First-principles data

| Crystal | Symmetry | Case | Functional | Remark | Maximum displacement of a host atom from its unrelaxed position [Å] |
|---|---|---|---|---|---|
| CuTe$_{2}$Se$_{2}$ | P$\bar{1}$ | neutral H at an interstitial site ($\mathrm{H_{i}}$), 30-atom cell | DFT (PBEsol) | - | 0.521 |
| Mo$_{2}$BaF$_{8}$ | Immm | neutral Cu at an interstitial site ($\mathrm{Cu_{i}}$), 33-atom cell | hybrid DFT (HSE06) | not the ground state | 1.317 |
| CdPb$_{2}$SSe$_{2}$ | I4mm | neutral Pb interstitial ($\mathrm{Pb_{i}}$), 30-atom cell | DFT (r2SCAN) | - | 0.669 |
| SnSiGe2 | Amm2 | neutral H interstitial, 32-atom cell | DFT (r2SCAN) | - | 0.566 |
| Pt$_{7}$Nb | C2/m | neutral H at an interstitial site ($\mathrm{H_{i}}$), 32-atom cell | DFT (r2SCAN) | - | 0.078 |
| ordered Cd$_{0.4}$Hg$_{0.6}$S$_{0.6}$Se$_{0.4}$ | Imm2 | neutral Li at an interstitial site ($\mathrm{Li_{i}}$), 30-atom cell | DFT (r2SCAN) | - | 0.208 |
| SrCaHf2O6 | Imm2 | neutral O interstitial, 30-atom cell | DFT (r2SCAN) | - | 0.565 |
| ordered In$_{0.2}$Ga$_{0.4}$Al$_{0.4}$N | Imm2 | neutral O at an interstitial site ($\mathrm{O_{i}}$), 30-atom cell | hybrid DFT (HSE06) | - | 0.635 |
| Zn$_{4}$HgMgTe$_{6}$ | Cm | neutral Hg interstitial ($\mathrm{Hg_{i}}$), 36-atom cell | DFT (r2SCAN) | - | 0.144 |
| Co$_{3}$Se$_{4}$O$_{10}$Cl$_{2}$ | C2/m | neutral O vacancy ($\mathrm{V_{O}}$) (site 2 of 3), 38-atom cell | DFT (r2SCAN) | - | 0.466 |
| Ni$_{2}$Hf$_{2}$Si$_{3}$ | P2$_{1}$/m | neutral Ni interstitial ($\mathrm{Ni_{i}}$), 28-atom cell | DFT (r2SCAN) | - | 0.355 |
| Sn$_{4}$Cu$_{5}$Au | P1 | neutral Cu interstitial ($\mathrm{Cu_{i}}$), 30-atom cell | DFT (r2SCAN) | - | 1.908 |
| 2H-WS$_{2}$ | P6$_{3}$/mmc | neutral S interstitial ($\mathrm{S_{i}}$), 24-atom cell | r2SCAN+D3(BJ) | doubtful: the cells may differ in a second way, such as a distortion that only some of them made, so their differences needn't come from the stated change | 0.998 |
| Sr3Zn8Ga3 | P-1 | neutral Zn interstitial, 28-atom cell | DFT (r2SCAN) | - | 2.208 |
| Ta5AlSi2 | I4/mcm | neutral H interstitial, 32-atom cell | DFT (r2SCAN) | - | 0.044 |
| Ga7AlP8 | Cm | neutral Li interstitial, 32-atom cell | DFT (r2SCAN) | - | 0.167 |
| Zr$_{2}$N$_{2}$O | I4/mmm | neutral Zr interstitial ($\mathrm{Zr_{i}}$), 25-atom cell | DFT (r2SCAN) | - | 0.604 |
| TiCsO$_{6}$I | P312 | neutral O interstitial ($\mathrm{O_{i}}$), 27-atom cell | DFT (r2SCAN) | - | 0.428 |
| CdTiTeO6 | P312 | neutral Cu interstitial, 27-atom cell | DFT (r2SCAN) | - | 0.252 |
| Cu$_{2}$BaSi | Pmmn | neutral Si interstitial ($\mathrm{Si_{i}}$), 32-atom cell | DFT (r2SCAN) | - | 1.516 |
| Hf6CuGa2 | P-62m | neutral Ga-on-Hf antisite (14-fold site), 27-atom cell | DFT (r2SCAN) | - | 0.130 |
| InCuPtHf | F$\bar{4}$3m | neutral B at an interstitial site ($\mathrm{B_{i}}$), 32-atom cell | DFT (r2SCAN) | - | 0.398 |
| D019 WIr3 | P63/mmc | neutral N interstitial, 24-atom cell | DFT (r2SCAN) | - | 0.153 |
| ZnPt$_{2}$LaSi | P4/nmm | neutral C at an interstitial site ($\mathrm{C_{i}}$), 30-atom cell | DFT (r2SCAN) | - | 0.803 |
| GaIn$_{6}$YN$_{8}$ | P$\bar{4}$2m | neutral Li at an interstitial site ($\mathrm{Li_{i}}$), 32-atom cell | DFT (r2SCAN) | - | 0.130 |
| ordered BaZr$_{0.5}$Ti$_{0.5}$O$_{3}$ | Fm$\bar{3}$m | neutral F at an interstitial site ($\mathrm{F_{i}}$), 30-atom cell | DFT (r2SCAN) | - | 1.053 |
| Cu3NbS2Te2 | Cmm2 | neutral Nb vacancy, 32-atom cell | DFT (r2SCAN) | - | 0.377 |
| Au$_{4}$Pt | I4/m | neutral Pt interstitial ($\mathrm{Pt_{i}}$), 30-atom cell | DFT (r2SCAN) | - | 1.184 |
| ordered In$_{0.2}$Ga$_{0.2}$Al$_{0.6}$P | Cm | neutral In interstitial ($\mathrm{In_{i}}$), 30-atom cell | DFT (r2SCAN) | - | 1.165 |
| ordered In$_{0.8}$Ga$_{0.2}$N | R3m | neutral F at an interstitial site ($\mathrm{F_{i}}$), 30-atom cell | DFT (r2SCAN) | - | 0.705 |
| Al$_{3}$Mn$_{2}$Si$_{2}$ | Cm | neutral Si interstitial ($\mathrm{Si_{i}}$), 35-atom cell | DFT (r2SCAN) | doubtful: a label or description may not fit the structure that was computed | 2.671 |
| Ba2LaCu5S6 | C2/m | neutral Xe interstitial, 42-atom cell | DFT (PBEsol) | - | 3.442 |